Simulation summary

- tetragonal intermetallic NbIrCoAl [P4_2/mmc, no. 131]: DFT-PBEsol V/N 14.1 Å3/atom